DFT results

- magnesium mercury zinc sulfide (Mg2HgZnS4) (#121): DFT (PBEsol) static permittivity 10
- CaMn2As2 (P-3m1): rev-vdW-DF2 (remark: not the ground state) density of states within about 0.2 eV of the Fermi level 1.083 states/eV per atom, spin polarisation near the Fermi level -29.25 %, largest spin moment on one atom 3.917 μB
- Cu2ZnO4 (I41/amd): r2SCAN meta-GGA energy of formation -0.9 eV per atom
- barium aluminum tantalum oxide (Ba2AlTaO6) (#123): r2SCAN meta-GGA (remark: without LO-TO splitting) top optical phonon 707 cm⁻¹
- F2LaLuS2 (#12): PET-MAD-S 1.6 (machine-learned potential) elastic Debye temperature 304.8 K
- CdIn2Se2Te2 (#5): HSE06 hybrid DFT hole mass (harmonic mean over directions) 0.272 m_e
- Cd2Ge2AsP3 (C2), +2% uniaxial strain along [100], other dimensions held: r2SCAN meta-GGA energy relative to the unstrained cell 3.304 meV/atom, uniaxial stress, positive in tension 2.254 GPa
- delafossite CuLaO2 (#166), -1.2% biaxial strain in the (0001) plane: r2SCAN meta-GGA energy relative to the unstrained cell 2.821 meV/atom, mean in-plane stress, positive in tension -2.110 GPa